Simulation summary

Compound; Case; Method; Remark; Result
amorphous InGaZnO4 with a low mass density of 5.24 g cm⁻³; "O atom (bonded to 3 In; 3.52 Å from the defect) at an O vacancy holding one H (charge -1; as H on metal; the missing O was bonded to 2 In and 1 Zn; nearest metals In at 1.6 Å, In at 1.8 Å, Zn at 2.2 Å, Zn at 2.6 Å and In at 3.4 Å)"; HSE06 on r2SCAN geometries; "such values missed their lab check; a learned potential made the glass; metals trap two of the electrons, and in HSE06 such forms are almost never as stable as charge +1; the sign means little, as η is near 1"; quadrupole coupling C_Q of ¹⁷O 2.05 MHz
amorphous In-Ga-O with In:Ga = 3:1; O atom (bonded to 3 In and 1 Ga at 1.91 to 2.36 Å), defect-free, melt-quenched sample 2; LAK on r2SCAN geometries; "such values missed their lab check; a learned potential made the glass"; quadrupole coupling C_Q of ¹⁷O -2.79 MHz
amorphous In-Ga-Zn-O (In:Ga:Zn = 2:1:2); "O atom (bonded to 3 In; 3.20 Å from the defect) at interstitial H (charge +1; as a hydroxyl; nearest metals Zn at 2.4 Å, In at 2.5 Å, Ga at 2.5 Å, Ga at 2.5 Å and Zn at 2.6 Å)"; LAK on r2SCAN geometries; "such values missed their lab check; a learned potential made the glass"; quadrupole coupling C_Q of ¹⁷O -3.65 MHz
amorphous In-Ga-Zn oxide (In:Ga:Zn = 4:2:3); "O atom (bonded to 4 In; 3.86 Å from the defect) at an O vacancy (charge +2; the missing O was bonded to 2 In and 1 Zn; nearest metals Zn at 2.0 Å, In at 2.4 Å, In at 2.6 Å, In at 3.1 Å and Zn at 3.1 Å)"; DFT (r2SCAN); "such values missed their lab check; a learned potential made the glass"; "quadrupole coupling C_Q of ¹⁷O -2.72 MHz; field-gradient asymmetry η 0.30"
amorphous In-Zn-O with In:Zn = 1:1; O atom (bonded to 3 In and 1 Zn at 2.11 to 2.27 Å), defect-free, melt-quenched sample 3; DFT (r2SCAN); "such values missed their lab check; a learned potential made the glass"; "quadrupole coupling C_Q of ¹⁷O -2.78 MHz; field-gradient asymmetry η 0.50"
amorphous In-Ga-Zn oxide (In:Ga:Zn = 1:3:6); "O atom (bonded to 4 Zn; 2.53 Å from the defect) at interstitial H (charge -1; as H on metal; nearest metals Ga at 1.6 Å, Zn at 2.0 Å, Zn at 2.1 Å, Zn at 3.2 Å and Zn at 3.3 Å)"; LAK on r2SCAN geometries; "such values missed their lab check; a learned potential made the glass; usually not the lowest form at this charge"; quadrupole coupling C_Q of ¹⁷O 1.50 MHz
amorphous In-Ga-Zn-O (In:Ga:Zn = 1:2:1); "O atom (bonded to 2 In and 1 Zn; 2.87 Å from the defect) at interstitial H (charge -1; as H on metal; nearest metals Zn at 1.7 Å, Ga at 1.9 Å, Zn at 2.6 Å, Ga at 2.9 Å and In at 3.0 Å)"; HSE06 on r2SCAN geometries; "such values missed their lab check; a learned potential made the glass; usually not the lowest form at this charge; includes a lasting rearrangement of the glass"; quadrupole coupling C_Q of ¹⁷O 5.78 MHz